Simulation summary

MACE-MPA-0 (machine-learned potential) run on In3GaAl4N2P6 (Cm) finished: polycrystalline longitudinal sound velocity = 5.793 km s⁻¹, transverse wave speed cT in a polycrystalline solid = 3.012 km s⁻¹, Debye temperature from elastic constants = 368.7 K